DFT results

* gaseous SnHBr, name: bromohydridotin: ωB97M-V//ωB97X-D3(BJ) Sn 5p character of the orbital vacated on vertical ionization 33 %, Br 4p character of the orbital vacated on vertical ionization 27 %, H 1s character of the orbital vacated on vertical ionization 19 %, Sn 5s character of the orbital vacated on vertical ionization 19 %, r_rms (ionized orbital, vertical ionization) 2.0 angstrom
* gaseous SnH2(OMe), name: dihydrido(methoxo)tin: ωB97M-V//ωB97X-D3(BJ) Sn 5p character of the orbital vacated on vertical ionization 53 %, Sn 5s character of the orbital vacated on vertical ionization 15 %, H 1s character of the orbital vacated on vertical ionization 14 %, O 2p character of the orbital vacated on vertical ionization 13 %, fraction of the orbital vacated by vertical ionization not spanned by the occupied free-atom shells 4 %, r_rms (ionized orbital, vertical ionization) 1.8 angstrom
* gaseous SnHF, name: fluorohydridotin: ωB97M-V//ωB97X-D3(BJ) Sn 5p character of the orbital vacated on vertical ionization 40 %, H 1s character of the orbital vacated on vertical ionization 27 %, Sn 5s character of the orbital vacated on vertical ionization 22 %, F 2p character of the orbital vacated on vertical ionization 8 %, r_rms (ionized orbital, vertical ionization) 1.8 angstrom